1. gaseous Ge(dmamp)⁻, triplet, rearranged, anion of: (1-dimethylamino-2-methyl-2-propoxo)germanium: ωB97X-D3(BJ) Ge Hirshfeld charge -0.50 e, Hirshfeld N_α − N_β for the Ge atom 1.75